DFT results

r2SCAN meta-GGA predicts that Y4Zr3O12 (space group P-1) has a mean atomic volume of 13 A^3/atom.